Calculated properties

| Crystal | Symmetry | Case | Functional | Remark | Result |
|---|---|---|---|---|---|
| Ge3Si3N8 | C2 | on the lattice of Sn3Si3N8 | HSE06 | - | mean distance to the nearest neighbour 1.834 Å; mean distance from the Ge site to its 4 nearest neighbours 1.936 Å |
| La4Ti3O12 | R-3 | -3% biaxial strain in the (11-20) plane, other dimensions held | r²SCAN | - | mean distance to the nearest neighbour 1.998 Å; shortest distance from O to its first shell of neighbours 1.839 Å; longest distance from O to its first shell of neighbours 2.074 Å |
| trigonal NbS6Ta2 | #162 | lattice fixed to that of Ta2CrS6 | rev-vdW-DF2 | - | mean distance to the nearest neighbour 2.471 Å; mean distance from the Nb site to its 6 nearest neighbours 2.482 Å |
| Cu2ZnSi2 | C2/m | on the lattice of Ag2ZnSi2 | r²SCAN | - | mean distance to the nearest neighbour 2.548 Å; mean distance from the Cu site to its 9 nearest neighbours 2.708 Å |
| orthorhombic Ga2Na2SeTe3 | #42 | under biaxial strain of +2.4% in the (010) plane, other dimensions fixed | GGA-PBEsol | - | mean distance to the nearest neighbour 2.771 Å; shortest distance from Ga to its first shell of neighbours 2.461 Å; longest distance from Ga to its first shell of neighbours 2.663 Å |
| cubic AlRh7 | #225 | under biaxial strain of -2.25% in the (001) plane, other dimensions fixed | r²SCAN | - | mean distance to the nearest neighbour 2.625 Å; shortest distance from Rh to its first shell of neighbours 2.625 Å; longest distance from Rh to its first shell of neighbours 2.655 Å |
| monoclinic Ag2AuSb4 | #12 | under biaxial strain of +1% in the (001) plane, other dimensions fixed | r²SCAN | - | mean distance to the nearest neighbour 2.861 Å; shortest distance from Au to its first shell of neighbours 2.816 Å; longest distance from Au to its first shell of neighbours 2.940 Å |
| rhombohedral Se6Sn5 | #166 | under biaxial strain of +2% in the (0001) plane, other dimensions fixed | r2SCAN+rVV10 | - | mean distance to the nearest neighbour 2.853 Å; shortest distance from Sn to its first shell of neighbours 2.793 Å; longest distance from Sn to its first shell of neighbours 3.234 Å |
| orthorhombic Sb4Ti | #72 | lattice fixed to that of TiBi4 | r2SCAN+D3(BJ) | - | mean distance to the nearest neighbour 2.884 Å; mean distance from the Sb site to its 2 nearest neighbours 2.894 Å |
| As2S2Se | R3m | on the lattice of Sb2S2Se | rev-vdW-DF2 | - | mean distance to the nearest neighbour 2.680 Å; mean distance from the As site to its 6 nearest neighbours 2.725 Å |
| AsCrS4 | - | two-dimensional crystal, lattice fixed to that of CrPS4 | GGA-PBEsol | - | mean distance to the nearest neighbour 2.213 Å; height between the outermost atoms 3.703 Å; mean distance from the As site to its 4 nearest neighbours 2.192 Å |
| NaGaTe2 | I4/mcm | on the lattice of InGaTe2 | GGA-PBEsol | - | mean distance to the nearest neighbour 2.823 Å; mean distance from the Na site to its 10 nearest neighbours 3.447 Å |
| tetragonal S2V | #136 | sheared by +2.25% between the [001] and [110] axes | r²SCAN | - | mean distance to the nearest neighbour 2.286 Å; shortest distance from S to its first shell of neighbours 2.281 Å; longest distance from S to its first shell of neighbours 2.394 Å |
| tetragonal C4HfPTi4 | #139 | lattice fixed to that of HfZr4C4P | r²SCAN | - | mean distance to the nearest neighbour 2.190 Å; mean distance from the Ti site to its 6 nearest neighbours 2.393 Å |
| monoclinic O12Ru7Si2 | #15 | lattice fixed to that of Fe7Si2O12 | r²SCAN | - | mean distance to the nearest neighbour 1.807 Å; mean distance from the Ru site to its first shell of neighbours 2.093 Å |
| Bi2RuAlO6 | R-3 | +1.5% biaxial strain in the (0001) plane, other dimensions held | r²SCAN | - | mean distance to the nearest neighbour 2.037 Å; shortest distance from Bi to its first shell of neighbours 2.375 Å; longest distance from Bi to its first shell of neighbours 2.436 Å |
| cubic Co2GeRe | #225 | lattice fixed to that of MnCo2Ge | r²SCAN | - | mean distance to the nearest neighbour 2.462 Å; mean distance from the Re site to its 8 nearest neighbours 2.462 Å |
| rutile-type O2Ru | - | sheared by +4.5% between the [100] and [001] axes | r²SCAN | - | mean distance to the nearest neighbour 1.937 Å; shortest distance from O to its first shell of neighbours 1.937 Å; longest distance from O to its first shell of neighbours 1.999 Å |
| orthorhombic AlBaCuSeTe2 | #36 | lattice fixed to that of BaScCuTe2Se | r²SCAN | - | mean distance to the nearest neighbour 2.692 Å; mean distance from the Al site to its 6 nearest neighbours 2.844 Å |
| tetragonal BCo | #141 | under biaxial strain of +1% in the (001) plane, other dimensions fixed | r²SCAN | - | mean distance to the nearest neighbour 1.927 Å; shortest distance from B to its first shell of neighbours 1.810 Å; longest distance from B to its first shell of neighbours 1.810 Å |
| trigonal Ag2LiSb2Yb | #164 | under biaxial strain of +3% in the (0001) plane, other dimensions fixed | r²SCAN | - | mean distance to the nearest neighbour 2.928 Å; shortest distance from Li to its first shell of neighbours 2.941 Å; longest distance from Li to its first shell of neighbours 2.941 Å |
| alpha-CsO4Re | - | under an applied pressure of 6 GPa | GGA-PBEsol | doubtful | mean distance to the nearest neighbour 1.910 Å |
| rhombohedral Ca4S5Zn | #166 | lattice fixed to that of Ca4ZnSe5 | r²SCAN | - | mean distance to the nearest neighbour 2.893 Å; mean distance from the S site to its 6 nearest neighbours 2.912 Å |
| TiPt2Se5Te | Cm | on the lattice of ZrPt2Se5Te | r2SCAN+rVV10 | - | mean distance to the nearest neighbour 2.522 Å; mean distance from the Ti site to its 8 nearest neighbours 2.808 Å |
| orthorhombic ClScSe | #59 | lattice fixed to that of ScSCl | HSE06+D3 | - | mean distance to the nearest neighbour 2.513 Å; mean distance from the Se site to its 4 nearest neighbours 2.632 Å |
| tetragonal Fe7Mn | #139 | sheared by +5.4% between the [100] and [001] axes | GGA-PBEsol | - | mean distance to the nearest neighbour 2.346 Å; shortest distance from Fe to its first shell of neighbours 2.343 Å; longest distance from Fe to its first shell of neighbours 2.485 Å |
| rhombohedral Ga2N7Sc3Y2 | #160 | lattice fixed to that of Sc3In2Ga2N7 | HSE06 | - | mean distance to the nearest neighbour 2.210 Å; mean distance from the Y site to its 6 nearest neighbours 2.322 Å |
| tetragonal Cr3Ta5 | #123 | lattice fixed to that of Ta5Mo3 | r²SCAN | - | mean distance to the nearest neighbour 2.739 Å; mean distance from the Cr site to its 8 nearest neighbours 2.751 Å |
| monoclinic B2CaSe6Sr2 | #12 | lattice fixed to that of Ba2CaB2Se6 | HSE06 | - | mean distance to the nearest neighbour 2.276 Å; mean distance from the Sr site to its 9 nearest neighbours 3.482 Å |
| γ-O2Se | #26 | sheared by +1.8% between the [001] and [100] axes | r2SCAN+D3(BJ) | - | mean distance to the nearest neighbour 1.691 Å; shortest distance from O to its first shell of neighbours 1.631 Å; longest distance from O to its first shell of neighbours 1.814 Å |
| tetragonal BiCaSbZn | #139 | under biaxial strain of +1% in the (100) plane, other dimensions fixed | r²SCAN | - | mean distance to the nearest neighbour 3.022 Å; shortest distance from Sb to its first shell of neighbours 2.779 Å; longest distance from Sb to its first shell of neighbours 2.795 Å |
| Cd5Zn2Se2Te5 | R3m | +2.4% uniaxial strain along [0001], other dimensions held | r²SCAN | - | mean distance to the nearest neighbour 2.727 Å; shortest distance from Se to its first shell of neighbours 2.659 Å; longest distance from Se to its first shell of neighbours 2.717 Å |